Calculated properties

With GGA-PBE, we obtain for AlCu$_2$InO$_4$ (P312, trigonal) a CBM effective mass of 0.52 m0.

With rVV10, we obtain for WMoO6 (P21/m) (-1% biaxial strain in the (001) plane) a CBM effective mass of 0.51 m0.

With GGA-PBE, we obtain for CaGeO$_6$Sn$_2$ (P4/mmm, tetragonal) a CBM effective mass of 0.26 m0.

With vdW-DF-C09, we obtain for MoS$_4$W (R3m, rhombohedral) (+1% [11$\bar{2}$0] uniaxial strain) (remark: doubtful) a CBM effective mass of 0.68 m0.